Calculated properties

* LiNbO3-type LiUO₃(112̄0) slab, 10.8 Å slab: hybrid DFT (HSE06) IP 5.7 eV
* CaMnCl₄, substitutional Al on the Mn site in a sheet, 1 out of 6: DFT (PBEsol) IP 4.0 eV
* MgTaN₂(101) slab (I4₁/amd), 3.8 Å slab: r²SCAN+SOC IP 3.2 eV
* Mg2Si (Fm-3m), (111) surface, 11.0 Å film: DFT (PBEsol) IP 3.4 eV
* HgZnSe2 (Pna21), (100) surface, 3.6 Å film: DFT (r2SCAN) IP 5.7 eV
* In2Ga2As3Sb (Cm), (010) surface, 6.3 Å film: DFT (PBEsol) IP 4.9 eV
* AgCd₂AlS₄(100) slab (I4̄2m), 14.3 Å slab: DFT (r2SCAN) IP 6.6 eV
* CuGa₂AsSe₂(010) slab (Cmc2₁), 10.3 Å slab: SOGGA IP 4.9 eV
* InGa2As2Sb (Cm), (010) surface, 8.4 Å film: hybrid DFT (HSE06) IP 5.2 eV
* CaWO₄(010) slab (P2/c), 5.8 Å slab: DFT (r2SCAN) IP 7.9 eV
* CaMnF₆(010) slab (C2/m), 14.3 Å slab: DFT-LDA IP 7.3 eV
* Cs2InBiI6 (R-3), (10-10) surface, 5.1 Å film: r²SCAN+D3(BJ) IP 5.1 eV
* Pb₃CdSeTe₃(010) slab (Amm2), 22.0 Å slab: DFT (PBEsol) IP 4.6 eV
* Zn2Sn2GeO8 (C2/m), (100) surface, 10.4 Å film: DFT (PBEsol) IP 7.3 eV
* Ge₃Si(100) slab (P2₁/m), slab thickness 13.7 Å, H-passivated: r²SCAN+rVV10 IP 4.5 eV
* FrZnBi, (11-20) film, thickness of about 9 Å, with substitution of the outermost Bi by As: DFT (r2SCAN) IP 3.3 eV
* Na₄CdAs₂(112̄0) slab (R3̄m), 12.8 Å slab: DFT-LDA IP 3.8 eV
* CoPS3 (C2/m), sheet, 2 layers: rev-vdW-DF2 IP 5.1 eV
* Bi₂STeI₂, neutral Bi-site vacancy (next to 3 I, 2 S and 1 Te) in a sheet, simulation box of 36 atoms: BLYP (remark: doubtful) IP 5.3 eV
* ScSe2, sheet: SOGGA IP 6.0 eV
* BaCuSb(112̄0) slab (P6₃/mmc), 9.1 Å slab: WC IP 3.3 eV
* CuBiS2 (R-3m), (11-20) surface, 6.3 Å film: hybrid DFT (HSE06) IP 5.4 eV
* LaSO(110) slab (Cmce), 10.7 Å slab: HSE06@PBE IP 4.2 eV
* half-Heusler ZrPdGe(110) slab, 4.3 Å slab: LAK IP 4.0 eV
* CsTl₄I₅(100) slab (Immm), 9.9 Å slab: DFT (PBEsol) IP 5.1 eV
* AgAuCl₄ (C2/c), sheet, 2L: optB88-vdW IP 7.0 eV
* As₂Se₃, substitutional S on the Se site (3-fold site) in a sheet, 1 out of 27: HISS (remark: doubtful) IP 5.9 eV
* Cu2ZrF8 (I422), (101) surface, 9.4 Å film: DFT (PBEsol) IP 8.3 eV
* YWN3 (Ama2), (010) surface, 14.5 Å film: hybrid DFT (HSE06) IP 5.4 eV
* baddeleyite TiO₂(010) slab, 7.3 Å slab: hybrid DFT (HSE06) IP 6.7 eV [experimental value: TiO2 (phase not stated): ionisation energy = 7.3 eV]
* Na₂AgCl₃(100) slab (I4/mmm), 7.8 Å slab: AM05 IP 5.1 eV
* Cd2ZnSSe2 (P3m1), (11-20) surface, 10.3 Å film: hybrid DFT (HSE06) IP 6.4 eV